Calculated properties

Crystal & Space group & Case & Method & Remark & VBM depth below vacuum [eV] & expt. \\
\hline
CrOCl & - & sheet & PBEsol & - & 5.52 & - \\
Ga₃P₂As & No. 44 & (010) surface, 11.8 Å film & HSE06@PBE & - & 5.52 & - \\
delafossite AgInO₂ & - & (112̄0) surface, 8.2 Å film & optB88-vdW & - & 5.27 & - \\
AlSb & No. 216 & (110) surface, 13.1 Å film & HSEsol & - & 5.32 & ionisation energy 5.22 eV (single crystal, (110) face, 2e+17 carriers per cm³, 300 K, p-type, photoemission threshold) \\
demicheleite-(I) (BiSI) & No. 62 & (010) surface, 8.3 Å film & PW91 & - & 6.07 & BiSI (Pnma): ionisation energy 6.1 eV (approximate, BiOI contamination on sample surface) \\
W2Mo2S5Se3 & Cm & sheet, 1 layer & HSE06@PBE & doubtful & 5.45 & - \\
InAl₂As₃ & No. 44 & (010) surface, 12.4 Å film & HSEsol & - & 5.61 & - \\
CdZn₄S₄Te & No. 160 & (010) surface, 6.0 Å film & PBEsol & - & 5.68 & - \\
wurtzite AlP & - & (101̄0) surface, 10.0 Å film & r2SCAN & - & 5.93 & - \\
tetragonal BaO₂ & - & (001) surface, 3.4 Å film & r2SCAN+rVV10 & - & 4.43 & - \\
CuPt-ordered GaAlAs₂ & - & (112̄0) surface, 6.0 Å film & r2SCAN & - & 5.41 & - \\
Al₂NP & No. 160 & (112̄0) surface, 10.3 Å film & HSE06+D3(BJ) & - & 5.33 & - \\
Hf₂ZrSe₆ & No. 12 & ultrathin sheet, 2 layers & HSE06@PBE & - & 5.87 & - \\
K₂Se₃ & No. 36 & (110) surface, 17.9 Å film & PBE & - & 4.22 & - \\
GePbCSn & P3m1 & (11-20) surface, 8.1 Å film & LDA & - & 4.71 & - \\
YAl4N5 & C2/m & (100) surface, 17.4 Å film & HSE06 & - & 5.81 & - \\
HfSeS & No. 156 & ultrathin sheet, 1 layer & LDA & doubtful & 6.06 & - \\
Al₂AsBi & No. 156 & (112̄0) surface, 12.8 Å film & PBE & - & 4.41 & - \\
Janus SnSSe & No. 156 & ultrathin sheet, 3 layers & PBE+D3 & doubtful & 6.38 & - \\
scheelite ZrGeO₄ & - & (001) surface, 13.2 Å film & optB88-vdW & - & 7.65 & - \\
zinc-blende GaSb & - & (110) surface, 8.6 Å film & PBE & - & 4.37 & ionisation energy 4.76 eV (single crystal, (110) face, photoelectric threshold) \\
ZrSSe & No. 156 & ultrathin sheet, 3 layers & HSE06@PBE & doubtful & 6.24 & - \\
Ga₂AlN₃ & No. 156 & (112̄0) surface, 9.5 Å film & r2SCAN+rVV10 & - & 5.95 & - \\
Ga3NAs2 & Imm2 & (100) surface, 5.6 Å film & PBEsol & - & 5.18 & - \\
TiO2(B) & C2/m & (100) surface, 11.7 Å film & PBEsol & - & 7.54 & TiO2 (phase not stated): ionisation energy 7.3 eV \\
HfO₂ & - & (001) slab, about 8 Å thick, with S for the outermost O & PBE & - & 6.76 & - \\
Ga₂SeS & No. 156 & ultrathin sheet, 3 layers & PBE+D3 & doubtful & 5.74 & - \\
NaLiCl₂ & No. 166 & (112̄0) surface, 11.3 Å film & PBEsol & - & 6.45 & - \\
phenacite-type Ge₃N₄ & - & (0001) surface, 7.8 Å film & WC & - & 5.85 & - \\
YSc₂InN₄ & No. 139 & (100) surface, 4.6 Å film & HSEsol & - & 4.13 & - \\
ilmenite ZnSnO₃ & - & (0001) surface, 4.7 Å film & PBE+D3 & - & 6.55 & - \\
fergusonite YNbO₄ & No. 15 & (010) surface, 16.4 Å film & PBEsol & - & 7.11 & - \\